Al1 Ga3 N4 in Cmc2₁, No. 36, carriers: holes
functional: HSE06 with spin-orbit coupling where it matters, averaged at 300 K, over all directions
mean hole mass in HSE06: 1.61 mₑ